Computed values

With HSE06, we obtain for C on O's site with added F near the interface of amorphous SiO2 on amorphous InGaZnO4 (model 2) (1.9 Å into the amorphous InGaZnO4 from interface 1) (remark: one site in one model; a metastable level; the glass itself may hold the carrier; includes a wider rearrangement of the stack; its depth differs with its charge; this method missed its lab check) a defect level (+2/+1) above EV of a-InGaZnO4 of 1.99 eV.